We ran a mean-field microkinetic model on RPBE//rev-vdW-DF2 (worse than guessing on published processes) on the RuCp2–O3–H2 thermal Ru ALD process on Ru(10-11) (doses: 10 Pa for 2 s then 100 Pa for 10 s then 100 Pa for 10 s, with 5 s purges) (remark: this model missed its lab check; the model has no sink for the precursor's carbon, so any that stays limits growth; no growth of Ru; that may be false, as this functional puts deposition too far uphill) and found that its net growth per cycle (GPC) of Ru at 100 °C is 0.00 atoms/nm² and its net growth per cycle (GPC) of Ru at 200 °C is 0.00 atoms/nm².